Nb5Ta4 (P-3m1, No. 164), Mn_{Ta} defect (next to 8 Nb), 1 in every 16 substituted | HISS | density of states within about 0.4 eV of the Fermi level: 1.041 states/eV per atom
MgAu2ZnAl (P3m1), neutral Zn-on-Mg antisite, 30-atom cell | r²SCAN-L | density of states within about 0.4 eV of the Fermi level: 0.248 states/eV per atom
YNiP (P63/mmc), neutral Ni-on-Y antisite (site 1 of 2), 36-atom cell | HSE (remark: doubtful: the average over energy may be far from the value at the Fermi level itself, and can even change the other way) | density of states within about 0.4 eV of the Fermi level: 0.332 states/eV per atom
CrVMg6O8 (P4/mmm, No. 123) | GGA-PBEsol | density of states within about 0.4 eV of the Fermi level: 0.096 states/eV per atom | spin polarisation near the Fermi level: 43.57 % | largest spin moment on one atom: 3.237 μB
Al2Rh3Fe (P4/mmm, No. 123) | r²SCAN+rVV10 | density of states within about 0.4 eV of the Fermi level: 0.399 states/eV per atom | spin polarisation near the Fermi level: -46.52 % | largest spin moment on one atom: 3.441 μB
AuIn3Sn2S8 (R3m, No. 160), v_{Sn} (q = 0) defect (4-fold site), 28-atom simulation cell | GGA-PBEsol | density of states within about 0.4 eV of the Fermi level: 0.264 states/eV per atom
Ca3Ga4Al2 (C2/m), neutral Ga vacancy (4-fold site), 27-atom cell | HSE | density of states within about 0.4 eV of the Fermi level: 0.301 states/eV per atom
CrP (P-6m2, No. 187), S_{P} defect, 25% S-doped | GGA-PBEsol | density of states within about 0.4 eV of the Fermi level: 0.573 states/eV per atom
Heusler TiPd2Al (Fm-3m), Sc substituting for Ti, 1 in 8 | LDA | density of states within about 0.4 eV of the Fermi level: 0.732 states/eV per atom
Sc3Cu4Si4 (C2/m), neutral Cu vacancy, 33-atom cell | r²SCAN+rVV10 | density of states within about 0.4 eV of the Fermi level: 0.286 states/eV per atom
MgRh2Pt (P4/mmm), Ca substituting for Mg, 1 in 8 | HSE | density of states within about 0.4 eV of the Fermi level: 0.485 states/eV per atom
Ba2LaYSe4 (P2/m) | r²SCAN | density of states within about 0.4 eV of the Fermi level: 0.398 states/eV per atom
RuWTa2 (Fm-3m, No. 225), Ru_{W} (q = 0) defect, 32-atom simulation cell | N12 | density of states within about 0.4 eV of the Fermi level: 0.519 states/eV per atom
CuMgP (P63/mmc, No. 194), Au_{Mg} defect, 1 in every 24 substituted | GGA-PBEsol | density of states within about 0.4 eV of the Fermi level: 0.113 states/eV per atom
Fe3Pt2Ni5 (P4/mmm), Al substituting for Ni (site 2 of 3), 20% Al | HISS | density of states within about 0.4 eV of the Fermi level: 0.305 states/eV per atom | spin polarisation near the Fermi level: -31.16 % | net spin moment of the cell: 13.23 μB | largest spin moment on one atom: 3.443 μB
MoTaHf2Si2 (Pmc21, No. 26), Zr_{Ta} defect, 1 in every 4 substituted | GGA-PBEsol | density of states within about 0.4 eV of the Fermi level: 0.372 states/eV per atom
AlZnPdRh (P4mm, No. 99), Ag_{Rh} defect, 1 in every 8 substituted | r²SCAN+SOC (remark: doubtful: it relaxed to a cell whose proportions differ from the given one's by over 8%) | density of states within about 0.4 eV of the Fermi level: 0.298 states/eV per atom
Ni2Pd3Co2 (R3m, No. 160), Cu_{Co} defect (next to 6 Co and 6 Pd), 25% Cu-doped | TM | density of states within about 0.4 eV of the Fermi level: 1.103 states/eV per atom | spin polarisation near the Fermi level: -58.76 % | net spin moment of the cell: 9.701 μB | largest spin moment on one atom: 1.977 μB
Sr4Pd4Au4As4BiSb3 (I4mm, No. 107) | v2-sregTM | density of states within about 0.4 eV of the Fermi level: 0.422 states/eV per atom
Mo8P5 (Pm), neutral Mo vacancy (site 3 of 8), 26-atom cell | HSE | density of states within about 0.4 eV of the Fermi level: 0.465 states/eV per atom
MgCu5Ga2 (P4/mmm) | LDA | density of states within about 0.4 eV of the Fermi level: 0.248 states/eV per atom
ZnNi6Hf (P-6m2, No. 187) | WC | density of states within about 0.4 eV of the Fermi level: 1.110 states/eV per atom | largest spin moment on one atom: 0.000 μB
MoTa3As4P4 (Cm, No. 8) | r²SCAN+SOC | density of states within about 0.4 eV of the Fermi level: 0.279 states/eV per atom
B2 GaCo (Pm-3m, No. 221), In_{Ga} defect, 1 in every 16 substituted | r²SCAN | density of states within about 0.4 eV of the Fermi level: 0.604 states/eV per atom
Ca3Sr7 (C2/m, No. 12) | vdW-DF-C09 | density of states within about 0.4 eV of the Fermi level: 1.388 states/eV per atom
Ga2Ni5Si (I4/mmm, No. 139) | HSE12s | density of states within about 0.4 eV of the Fermi level: 0.336 states/eV per atom
Nb15Ta (Cmmm, No. 65), v_{Nb} (q = 0) defect (site 4 of 7), 32-atom simulation cell | vdW-DF3-opt2 | density of states within about 0.4 eV of the Fermi level: 1.372 states/eV per atom
YIr4B4 (P42/n) | LDA | density of states within about 0.4 eV of the Fermi level: 0.323 states/eV per atom
Ti4HfTe10 (P-3m1, No. 164), Ti_{Te} (q = 0) defect (site 4 of 5), 45-atom simulation cell | rVV10 | density of states within about 0.4 eV of the Fermi level: 0.703 states/eV per atom
Bi2FeZr3Sc3 (P-62m, No. 189), W_{Zr} defect, 16.7% W-doped | MGGAC (remark: doubtful: the cells may differ in a second way, such as a distortion that only some of them made, so their differences needn't come from the stated change) | density of states within about 0.4 eV of the Fermi level: 0.794 states/eV per atom
Cu7Ag (Fmmm, No. 69), Li_{Ag} defect, 1 in every 4 substituted | LDA | density of states within about 0.4 eV of the Fermi level: 0.290 states/eV per atom
Cu3Pt (P63/mmc, No. 194), Ga_{Pt} defect, 16.7% Ga-doped | GGA-PBEsol | density of states within about 0.4 eV of the Fermi level: 0.328 states/eV per atom